First-principles data

[DD-PBE0 on HSE06 geometries] diamond (carbon), Li_C, charge -1, spin 1, about Cs symmetry, nucleus: C with 3 C at 1.47 to 1.49 Å and 1 Li at 1.68 Å, 2.85 Å from the atom with the most spin: isotropic ¹³C hyperfine coupling constant = 14.9 MHz, b(¹³C) (where A∥ = a + 2b) = 8.54 MHz, site spin magnetisation (Voronoi-cell integration) = 0.134 electrons